First-principles data

crystal  space group  theory  share of the other modes' expansion at 300 K that stiffening modes cancel, by PBEsol [%]  adiabatic warming under pressure at 300 K by PBEsol [K/GPa]
trigonal Li2AgBr3  #164  GGA-PBEsol  1  19.4